DFT results

A15 V3Au [Pm-3n], Rh substituting for V, 1 in 24 by r²SCAN -> average DOS within approximately ±0.4 eV of the Fermi level 1.265 states/eV per atom